DFT results

Calculations on substitutional S paired with a C interstitial in diamond cubic Si (charge +1, Cs symmetry, local vibrational mode: the 2nd highest of 2) with DFT-r2SCAN yield a fractional contribution of the defect's carbon atom to the kinetic energy of the mode of 0.80, a fractional contribution of the defect's sulfur atom to the kinetic energy of the mode of 0.09, a fraction of the mode's kinetic energy on a Si atom 1.89 Å from the defect's C atom of 0.09, a fraction of the mode's kinetic energy on a Si atom 1.88 Å from the defect's C atom of 0.02 and a vibration angle of the defect's C atom from a ⟨111⟩ direction of 14 °.